{"formula": "orthorhombic PbZrO3", "sg": "Pbam, orthorhombic", "case": "lead-site tin, on the 4g site with 4 O neighbours at a mean 2.50 Å", "xc": "DD-RSH-CAM", "distance from the Sn atom to its nearest neighbour, O (charge -4) [Å]": 2.39, "displacement of the Sn atom from the lattice site (charge -4) [Å]": 0.66}
{"formula": "tetragonal ZrSiO4", "sg": "I41/amd, tetragonal", "case": "silicon-site tin", "xc": "HSE", "remark": "this charge state isn't settled", "distance from the Sn atom to its nearest neighbour, O (charge -2) [Å]": 2.05, "displacement of the Sn atom from the lattice site (charge -2) [Å]": 0.63}